Calculated properties

LAK on r2SCAN geometries predicts that a Zn atom (bonded to 4 O; 2.77 Å from the defect) at an O vacancy (charge +2; the missing O was bonded to 3 Zn; nearest metals Zn at 2.1 Å, Zn at 2.2 Å, Zn at 2.8 Å, Zn at 2.8 Å and Zn at 3.2 Å) in amorphous ternary oxide containing indium and zinc in a mole ratio of 1 to 2 (remark: such values missed their lab check; a learned potential made the glass) has a ⁶⁷Zn quadrupole coupling constant (C_Q) of 29.0 MHz.
LAK on r2SCAN geometries predicts that a Zn atom (bonded to 6 O; to 5 O without the defect; 2.80 Å from the defect) at interstitial H (charge -1; as a hydroxyl; nearest metals Zn at 2.4 Å, Zn at 2.5 Å, Ga at 2.6 Å, Ga at 2.7 Å and Zn at 2.7 Å) in amorphous ternary oxide containing gallium and zinc in a mole ratio of 1 to 1 (remark: such values missed their lab check; a learned potential made the glass; metals trap two of the electrons; includes a lasting rearrangement of the glass) has a ⁶⁷Zn quadrupole coupling constant (C_Q) of -27.2 MHz.
HSE06 on r2SCAN geometries gives a Zn atom (bonded to 4 O; 2.37 Å from the defect) at interstitial H (charge -1; as a hydroxyl; nearest metals Zn at 2.4 Å, Zn at 2.5 Å, In at 2.7 Å, In at 2.8 Å and In at 3.0 Å) in amorphous In-Zn oxide (In:Zn = 2:1) (remark: such values missed their lab check; a learned potential made the glass; metals trap two of the electrons, and in HSE06 such forms are almost never as stable as charge +1; includes a lasting rearrangement of the glass) a ⁶⁷Zn quadrupole coupling constant (C_Q) of 21.2 MHz.
LAK on r2SCAN geometries predicts that a Zn atom (bonded to 4 O at 1.95 to 2.05 Å) in In-Ga-Zn oxide (amorphous, 2:1:3 metal atomic ratio) (defect-free quenched configuration #5) (remark: such values missed their lab check; a learned potential made the glass) has a ⁶⁷Zn quadrupole coupling constant (C_Q) of 22.0 MHz.
HSE06 on r2SCAN geometries predicts that a Zn atom (bonded to 4 O; 3.57 Å from the defect) at an O vacancy holding one H (charge -1; as H on metal; the missing O was bonded to 1 In and 2 Zn; nearest metals Zn at 1.8 Å, In at 1.9 Å, Zn at 1.9 Å, In at 3.1 Å and Ga at 3.5 Å) in In-Ga-Zn oxide (amorphous, 3:1:2 metal atomic ratio) (remark: such values missed their lab check; a learned potential made the glass; it may ionize in a larger cell; metals trap two of the electrons, and in HSE06 such forms are almost never as stable as charge +1) has a ⁶⁷Zn quadrupole coupling constant (C_Q) of -29.7 MHz.
r2SCAN gives a Zn atom (neighbours O at 1.87, 1.93 and 2.15 Å; H at 1.76 Å; nearest metal Zn at 2.58 Å; 1.76 Å from the defect) at an O vacancy holding one H (charge -1; as H on metal; the missing O was bonded to 4 Zn; nearest metals Zn at 1.9 Å, Zn at 1.9 Å, Zn at 2.0 Å, Zn at 2.5 Å and In at 3.0 Å) in amorphous ternary oxide containing indium and zinc in a mole ratio of 1 to 5 (remark: such values missed their lab check; a learned potential made the glass; it may ionize in a larger cell; metals trap two of the electrons, and in HSE06 such forms are almost never as stable as charge +1) a ⁶⁷Zn quadrupole coupling constant (C_Q) of -27.3 MHz and a quadrupolar asymmetry parameter ηQ of 0.78.
HSE06 on r2SCAN geometries predicts that a Zn atom (bonded to 4 O; 3.69 Å from the defect) at an O vacancy (charge +2; the missing O was bonded to 1 In and 3 Zn; nearest metals Zn at 2.2 Å, Zn at 2.2 Å, In at 2.6 Å, Zn at 2.6 Å and Zn at 3.5 Å) in amorphous In-Zn oxide (In:Zn = 1:3) (remark: such values missed their lab check; a learned potential made the glass) has a ⁶⁷Zn quadrupole coupling constant (C_Q) of -18.5 MHz.
HSE06 on r2SCAN geometries gives a Zn atom (bonded to 4 O; 2.43 Å from the defect) at an O vacancy with one H 2.6 Å away (charge -1; as H on metal; the missing O was bonded to 1 Ga and 2 Zn; the metals nearest to the vacant site are Zn at 1.4 Å, Zn at 1.5 Å, Zn at 1.8 Å, Ga at 2.5 Å and Zn at 2.9 Å) in amorphous ternary oxide containing gallium and zinc in a mole ratio of 1 to 5 (remark: such values missed their lab check; a learned potential made the glass; it may ionize in a larger cell; metals trap two of the electrons, and in HSE06 such forms are almost never as stable as charge +1; the sign means little, as η is near 1) a ⁶⁷Zn quadrupole coupling constant (C_Q) of -18.3 MHz.
LAK on r2SCAN geometries gives a Zn atom (bonded to 5 O at 1.95 to 2.45 Å) in amorphous ternary oxide containing gallium and zinc in a mole ratio of 2 to 1 (defect-free quenched configuration #6) (remark: such values missed their lab check; a learned potential made the glass) a ⁶⁷Zn quadrupole coupling constant (C_Q) of 26.0 MHz.
HSE06 on r2SCAN geometries gives a Zn atom (bonded to 4 O; 3.04 Å from the defect) at an O vacancy (charge +2; the missing O was bonded to 1 In and 3 Zn; nearest metals Zn at 2.2 Å, Zn at 2.2 Å, Zn at 2.3 Å, In at 2.4 Å and Zn at 3.0 Å) in amorphous In-Ga-Zn oxide (In:Ga:Zn = 1:3:6) (remark: such values missed their lab check; a learned potential made the glass; includes a lasting rearrangement of the glass; the sign means little, as η is near 1) a ⁶⁷Zn quadrupole coupling constant (C_Q) of 20.4 MHz.
r2SCAN with semicore states predicts that a Zn atom (bonded to 4 O at 1.89 to 2.12 Å) in amorphous Ga-Zn oxide (Ga:Zn = 1:2) (defect-free, quenched sample 7) (remark: such values missed their lab check; a learned potential made the glass) has a ⁶⁷Zn quadrupole coupling constant (C_Q) of 20.6 MHz.
LAK on r2SCAN geometries gives a Zn atom (bonded to 4 O; 3.20 Å from the defect) at interstitial H (charge +1; as a hydroxyl; nearest metals Zn at 2.3 Å, Ga at 2.6 Å, Ga at 2.7 Å, In at 2.9 Å and Zn at 2.9 Å) in In-Ga-Zn oxide (amorphous, 1:1:4 metal atomic ratio) (remark: such values missed their lab check; a learned potential made the glass) a ⁶⁷Zn quadrupole coupling constant (C_Q) of -13.8 MHz.
r2SCAN predicts that a Zn atom (bonded to 3 O and 1 H; to 4 O without the defect; 1.88 Å from the defect) at an O vacancy with one H 3.4 Å away (charge -1; as H on metal; the missing O was bonded to 1 Ga and 3 Zn; the metals nearest to the vacant site are Zn at 1.5 Å, Ga at 1.6 Å, Zn at 2.8 Å, Zn at 3.3 Å and Zn at 3.4 Å) in In-Ga-Zn oxide (amorphous, 1:1:2 metal atomic ratio) (remark: such values missed their lab check; a learned potential made the glass; metals trap two of the electrons, and in HSE06 such forms are almost never as stable as charge +1) has a ⁶⁷Zn quadrupole coupling constant (C_Q) of 34.8 MHz and a quadrupolar asymmetry parameter ηQ of 0.07.
HSE06 on r2SCAN geometries gives a Zn atom (bonded to 3 O; to 4 O without the defect; 3.16 Å from the defect) at an O vacancy holding two H (charge 0; as two H on metals; the missing O was bonded to 1 In and 3 Zn; nearest metals Zn at 1.8 Å, In at 1.9 Å, Zn at 2.0 Å, Zn at 3.2 Å and Zn at 3.2 Å) in low-density a-InGaZnO4 (ρ = 4.75 g/cm³) (remark: such values missed their lab check; a learned potential made the glass; includes a lasting rearrangement of the glass) a ⁶⁷Zn quadrupole coupling constant (C_Q) of 46.9 MHz.
r2SCAN predicts that a Zn atom (bonded to 4 O; 3.40 Å from the defect) at interstitial H (charge +1; as a hydroxyl; nearest metals In at 2.4 Å, Zn at 2.5 Å, In at 2.6 Å, In at 2.7 Å and In at 3.0 Å) in In-Ga-Zn oxide (amorphous, 5:1:6 metal atomic ratio) (remark: such values missed their lab check; a learned potential made the glass) has a ⁶⁷Zn quadrupole coupling constant (C_Q) of 28.3 MHz and a quadrupolar asymmetry parameter ηQ of 0.32.
r2SCAN with semicore states predicts that a Zn atom (bonded to 4 O at 1.93 to 2.02 Å) in In-Ga-Zn oxide (amorphous, 2:3:1 metal atomic ratio) (defect-free quenched configuration #5) (remark: such values missed their lab check; a learned potential made the glass) has a ⁶⁷Zn quadrupole coupling constant (C_Q) of -11.9 MHz.